AgHg2GaO4 (I-42m)
functional: SevenNet-0 (machine-learned potential)
softest optical mode frequency at q = 0 (negative if unstable): 31.14 cm^-1

orthorhombic BaHgP<sub>2</sub>Sr (Cmc2<sub>1</sub>)
functional: PBEsol
softest optical mode frequency at q = 0 (negative if unstable): 51.78 cm^-1

Ba2SeH2 (P-3m1)
functional: PBEsol
softest optical mode frequency at q = 0 (negative if unstable): 71.90 cm^-1
average high-frequency dielectric constant: 4.618
n<sub>avg</sub> (long-wavelength limit, mean over directions): 2.149
linear birefringence (e-ray index minus o-ray index): -0.005

rhombohedral BiBr<sub>6</sub>CsIn<sub>2</sub> (R3)
functional: WC
softest optical mode frequency at q = 0 (negative if unstable): 27.30 cm^-1

ZrNi5 (Cmmm), +1.6% uniaxial strain along [010], other dimensions held
functional: PET-OMAD-S (machine-learned potential)
softest optical mode frequency at q = 0 (negative if unstable): 134.1 cm^-1

rhombohedral C<sub>2</sub>Nb<sub>3</sub> (R-3c)
functional: PBEsol
softest optical mode frequency at q = 0 (negative if unstable): 159.2 cm^-1
ρ<sub>ab</sub> (phonon-limited, 300 K): 62.43 uOhm cm
phonon resistivity ρ<sub>ph</sub> parallel to c at room temperature: 25.21 uOhm cm
electron-phonon coupling constant λ: 0.668
electron mean free path λ (300 K): 3.141 nm

tetragonal HfTe (I4<sub>1</sub>md), shear strain of +2.25% between the [110] and [001] directions
functional: PBEsol
softest optical mode frequency at q = 0 (negative if unstable): 95.19 cm^-1

NiAs-type MgTe (P63/mmc), +3% shear strain between [1-100] and [11-20]
functional: LDA
softest optical mode frequency at q = 0 (negative if unstable): 95.29 cm^-1
average high-frequency dielectric constant: 9.113
n<sub>avg</sub> (long-wavelength limit, mean over directions): 3.019

Heusler InMnPd<sub>2</sub>
functional: HSE06
softest optical mode frequency at q = 0 (negative if unstable): 106.8 cm^-1

PbIn4P4Se (R3m), on the lattice of CdIn4P4Se
functional: PBEsol
softest optical mode frequency at q = 0 (negative if unstable): -34.83 cm^-1

tetragonal AlGe<sub>5</sub>Ni<sub>4</sub>Pt<sub>2</sub> (I4/mmm)
functional: r²SCAN
softest optical mode frequency at q = 0 (negative if unstable): -32.78 cm^-1

GeSi2 (I41/amd), -1% uniaxial strain along [100]
functional: r²SCAN
softest optical mode frequency at q = 0 (negative if unstable): 109.0 cm^-1
directionally averaged lattice thermal conductivity κ<sub>L</sub> at room temperature: 70.33 W/(m·K)
lattice thermal conductivity perpendicular to the c axis at room temperature: 79.47 W/(m·K)
directionally averaged lattice thermal conductivity at room temperature without isotope scattering: 82.83 W/(m·K)

trigonal ClO<sub>6</sub>PtRb (P312)
functional: SevenNet-0 (machine-learned potential)
softest optical mode frequency at q = 0 (negative if unstable): 66.40 cm^-1

orthorhombic Cu<sub>3</sub>Mo (Pmmm)
functional: r²SCAN
softest optical mode frequency at q = 0 (negative if unstable): 89.84 cm^-1

monoclinic BaRb<sub>2</sub>Sn<sub>2</sub>Te<sub>4</sub> (C2/m), constrained to the Cs<sub>2</sub>BaSn<sub>2</sub>Te<sub>4</sub> lattice
functional: PBEsol
softest optical mode frequency at q = 0 (negative if unstable): 34.07 cm^-1

hexagonal AlInZr<sub>4</sub> (P-6m2)
functional: PBEsol
softest optical mode frequency at q = 0 (negative if unstable): 76.71 cm^-1

tetragonal Cu<sub>2</sub>Sc<sub>3</sub>Zr (P4/mmm), (001)-plane biaxial strain: +2.4%, cell clamped out of plane
functional: r²SCAN
softest optical mode frequency at q = 0 (negative if unstable): 89.43 cm^-1

monoclinic As<sub>3</sub>Ga<sub>5</sub>P<sub>2</sub> (C2), constrained to the In<sub>5</sub>P<sub>2</sub>As<sub>3</sub> lattice
functional: SevenNet-0 (machine-learned potential)
softest optical mode frequency at q = 0 (negative if unstable): 83.09 cm^-1

rhombohedral BiCa<sub>2</sub>O<sub>6</sub>Ta (R-3)
functional: r2SCAN+D3(BJ)-ATM
softest optical mode frequency at q = 0 (negative if unstable): 81.28 cm^-1
average high-frequency dielectric constant: 4.992
n<sub>avg</sub> (long-wavelength limit, mean over directions): 2.234
linear birefringence (e-ray index minus o-ray index): -0.037

tetragonal HgMoO<sub>6</sub>Sr<sub>2</sub> (I4/m)
functional: PBEsol
softest optical mode frequency at q = 0 (negative if unstable): -109.5 cm^-1
average high-frequency dielectric constant: 6.234
n<sub>avg</sub> (long-wavelength limit, mean over directions): 2.497

orthorhombic Sb<sub>2</sub>Sc<sub>3</sub>Se (Immm), under uniaxial strain of -2.4% in the [100] direction
functional: PET-OMAD-S (machine-learned potential)
softest optical mode frequency at q = 0 (negative if unstable): 54.23 cm^-1

trigonal La<sub>3</sub>O<sub>6</sub>Y (P3m1)
functional: PBEsol
softest optical mode frequency at q = 0 (negative if unstable): 65.78 cm^-1
directionally averaged lattice thermal conductivity κ<sub>L</sub> at room temperature: 2.727 W/(m·K)
lattice thermal conductivity perpendicular to the c axis at room temperature: 2.824 W/(m·K)
c-axis lattice thermal conductivity at room temperature: 2.534 W/(m·K)
directionally averaged lattice thermal conductivity at room temperature without isotope scattering: 2.728 W/(m·K)

tetragonal Al<sub>4</sub>CuIr<sub>3</sub> (P4/mmm)
functional: r²SCAN
softest optical mode frequency at q = 0 (negative if unstable): 76.63 cm^-1

tetragonal CdPd<sub>2</sub>Ti (P4/mmm)
functional: PET-OMAD-S (machine-learned potential)
softest optical mode frequency at q = 0 (negative if unstable): 101.4 cm^-1

NiAl4Ga (P4/mmm), on the lattice of NiAl4Si
functional: PBEsol
softest optical mode frequency at q = 0 (negative if unstable): 149.5 cm^-1

trigonal Al<sub>2</sub>As<sub>2</sub>InN (P3m1), (0001) plane strained biaxially by -1%
functional: PBEsol
softest optical mode frequency at q = 0 (negative if unstable): 50.91 cm^-1

rhombohedral Mo<sub>3</sub>S<sub>5</sub>Se (R3)
functional: rVV10
softest optical mode frequency at q = 0 (negative if unstable): 74.92 cm^-1

cubic copper(I) nitride (Cu<sub>3</sub>N) (Pm-3m), under uniaxial strain of +1.5% in the [111] direction
functional: PBEsol
softest optical mode frequency at q = 0 (negative if unstable): 82.98 cm^-1

orthorhombic distrontium cuprate (Sr<sub>2</sub>CuO<sub>3</sub>) (Immm), under uniaxial strain of -1% in the [001] direction
functional: PBEsol
softest optical mode frequency at q = 0 (negative if unstable): 121.2 cm^-1

tetragonal Ge<sub>2</sub>MoRu<sub>3</sub> (P4/mmm)
functional: PBEsol
softest optical mode frequency at q = 0 (negative if unstable): 101.0 cm^-1

tetragonal magnesium thioaluminate (MgAl<sub>2</sub>S<sub>4</sub>) (P-42m)
functional: PBEsol
softest optical mode frequency at q = 0 (negative if unstable): 125.5 cm^-1

orthorhombic CoIrNbRu (Pmmm), under 1.5 GPa pressure
functional: HISS
softest optical mode frequency at q = 0 (negative if unstable): 162.8 cm^-1